Calculations on an aluminum–gold defect pair (AlSi–AuSi) in Si (charge -1, spin 1/2, about Cs symmetry, nucleus: Si with 4 Si at 2.35 to 2.37 Å, 2.36 Å from the atom with the most spin, mean of 2 alike) with r2SCAN on HSE06 geometries (remark: the isotropic part lacks core polarization) yield a ²⁹Si Fermi contact term of -16.6 MHz and an anisotropic ²⁹Si hyperfine constant b (A∥ = a + 2b) of -3.56 MHz.